- rhombohedral Ga4AlAs3Sb2 (#160), +1.2% (10-10) biaxial strain: GGA-PBEsol volume per atom 25 Å³ per atom